Computed values

1. cubic ordered Mg0.5Zn0.5Ag (Fm-3m): WC electronic DOS in a window of about ±0.2 eV centered on the Fermi energy 0.261 states/eV per atom, average band velocity magnitude at EF 13.45 10⁵ m/s
2. Zr4NS, (110) film, about 8 Å thick ({100} on the underlying tetragonal axes), with O for the outermost S: r²SCAN electronic DOS in a window of about ±0.2 eV centered on the Fermi energy 0.800 states/eV per atom
3. trigonal CoNi3Cu2 (P3m1): PBEsol electronic DOS in a window of about ±0.2 eV centered on the Fermi energy 0.965 states/eV per atom, spin polarisation near the Fermi level -60.84 %, Voigt–Reuss–Hill shear modulus 91.70 GPa, VRH-averaged elastic modulus E 240.1 GPa, C11 369.3 GPa, C12 147.7 GPa
4. rhombohedral Pd3Zn2Al2 (R-3m), (0001) face, 13.6 Å thin film: LDA electronic DOS in a window of about ±0.2 eV centered on the Fermi energy 0.345 states/eV per atom
5. rhombohedral Sc4Rh2Ga (R-3m), (0001) face, 14.5 Å thin film: HISS electronic DOS in a window of about ±0.2 eV centered on the Fermi energy 0.347 states/eV per atom
6. Sc3CuAl2, slab cut parallel to the (101) plane, thickness ≈ 12 Å, indexed as {310} in the underlying cubic cell, In substituted for the outermost Al: HSE06 electronic DOS in a window of about ±0.2 eV centered on the Fermi energy 0.372 states/eV per atom
7. VAu8 (I4/mmm): PBEsol (remark: not the ground state) electronic DOS in a window of about ±0.2 eV centered on the Fermi energy 0.777 states/eV per atom, spin polarisation near the Fermi level 41.50 %, largest atomic spin magnetic moment 2.343 μ_B
8. NiAgAl3 (R3m), (11-20) surface, 8.5 Å film: BEEF-vdW electronic DOS in a window of about ±0.2 eV centered on the Fermi energy 0.496 states/eV per atom
9. orthorhombic Sr2AgGa (Amm2): HISS electronic DOS in a window of about ±0.2 eV centered on the Fermi energy 0.648 states/eV per atom, average band velocity magnitude at EF 5.020 10⁵ m/s
10. NaZrS2 (R-3m), (11-20) surface, 9.1 Å film: LDA electronic DOS in a window of about ±0.2 eV centered on the Fermi energy 0.249 states/eV per atom
11. orthorhombic WAlO4 (Cmmm), (010) face, 6.6 Å thin film: HSE06 electronic DOS in a window of about ±0.2 eV centered on the Fermi energy 0.220 states/eV per atom
12. cubic Cs2UBr6 (cesium hexabromouranate(IV)) (Fm-3m), (111) face, 6.4 Å thin film: PBEsol (remark: doubtful) electronic DOS in a window of about ±0.2 eV centered on the Fermi energy 1.119 states/eV per atom, spin polarisation near the Fermi level 100 %
13. rhombohedral NaZr2AsTe2 (R-3m), (11-20) face, 5.9 Å thin film: rMS-RPBEl electronic DOS in a window of about ±0.2 eV centered on the Fermi energy 0.350 states/eV per atom
14. Rh2Si (Pnma), (010) surface, 7.8 Å film: r²SCAN electronic DOS in a window of about ±0.2 eV centered on the Fermi energy 0.798 states/eV per atom
15. Hf4C2AsTe (P-6m2), (11-20) surface, 3.4 Å film: HSE06 electronic DOS in a window of about ±0.2 eV centered on the Fermi energy 0.426 states/eV per atom
16. monoclinic CoPtSe4 (P2/m), two-dimensional structure, 3-layer slab: r2SCAN+rVV10 electronic DOS in a window of about ±0.2 eV centered on the Fermi energy 0.458 states/eV per atom
17. orthorhombic NbW (Cmmm), (010) face, 6.8 Å thin film: LDA+SOC electronic DOS in a window of about ±0.2 eV centered on the Fermi energy 0.998 states/eV per atom
18. monoclinic Ti5TaN6 (C2/m), (010) face, 13.5 Å thin film: SOGGA electronic DOS in a window of about ±0.2 eV centered on the Fermi energy 0.426 states/eV per atom
19. TiMo2Al (F-43m), (110) surface, 11.0 Å film: vdW-DF-cx electronic DOS in a window of about ±0.2 eV centered on the Fermi energy 0.743 states/eV per atom
20. trigonal Ta2NiS4 (P-3m1), two-dimensional structure, 1 ML: HSE06+D3(BJ) electronic DOS in a window of about ±0.2 eV centered on the Fermi energy 0.186 states/eV per atom, spin polarisation near the Fermi level -27.83 %, largest atomic spin magnetic moment 1.253 μ_B
21. tetragonal Ga2SbS4 (I4/m), (100) face, 3.6 Å thin film: AM05 electronic DOS in a window of about ±0.2 eV centered on the Fermi energy 0.714 states/eV per atom
22. YbIr, slab cut parallel to the (110) plane, slab thickness of about 12 Å: MS-B86bl electronic DOS in a window of about ±0.2 eV centered on the Fermi energy 0.697 states/eV per atom
23. monoclinic Au8Zn2Sn (C2/m), (100) face, 7.1 Å thin film: PBEsol electronic DOS in a window of about ±0.2 eV centered on the Fermi energy 0.279 states/eV per atom
24. CrCuAl (P4/nmm): MS-PBEl electronic DOS in a window of about ±0.2 eV centered on the Fermi energy 0.341 states/eV per atom
25. TaRh2Al, (110) film, about 10 Å thick: N12 electronic DOS in a window of about ±0.2 eV centered on the Fermi energy 0.684 states/eV per atom
26. trigonal Nb2Se3 (P3m1), two-dimensional structure, 2-layer slab: LDA electronic DOS in a window of about ±0.2 eV centered on the Fermi energy 0.488 states/eV per atom
27. orthorhombic Sc2ZnN (Cmcm), (001) face, 6.6 Å thin film: r²SCAN electronic DOS in a window of about ±0.2 eV centered on the Fermi energy 0.823 states/eV per atom
28. tetragonal AgCu5 (P4/mmm), (110) face, 7.5 Å thin film: BEEF-vdW (remark: doubtful) electronic DOS in a window of about ±0.2 eV centered on the Fermi energy 0.335 states/eV per atom
29. tetragonal MgNiN (P4/mmm), (110) face, 6.6 Å thin film: HSE06 electronic DOS in a window of about ±0.2 eV centered on the Fermi energy 0.152 states/eV per atom, spin polarisation near the Fermi level -91.12 %, largest atomic spin magnetic moment 0.857 μ_B
30. Ta2NbCN2 (P3m1), (11-20) surface, 8.9 Å film: r2SCAN+SOC electronic DOS in a window of about ±0.2 eV centered on the Fermi energy 0.438 states/eV per atom
31. tetragonal MgAuZn2 (I-4m2), (100) face, 6.1 Å thin film: r2SCAN+SOC (remark: doubtful) electronic DOS in a window of about ±0.2 eV centered on the Fermi energy 0.377 states/eV per atom
32. TlFeS2 (C2/m), (100) surface, 15.1 Å film: r²SCAN (remark: not the ground state; doubtful) electronic DOS in a window of about ±0.2 eV centered on the Fermi energy 0.723 states/eV per atom